tetragonal intermetallic Fe₈Co (space group I4/mmm), (001) slab / DFT (r2SCAN) / surface energy: 2.52 J/m2
BaSn(PO4)2 (space group C2/m), (11-2) surface / r²SCAN+rVV10 / surface energy: 0.87 J/m2
tetragonal beryllium aluminum sulfide (BeAl₂S₄) (space group I-4), (103) slab / DFT (r2SCAN) / surface energy: 0.77 J/m2
orthorhombic GaOF (space group Pmn2₁), (010) slab / DFT (r2SCAN) / surface energy: 0.58 J/m2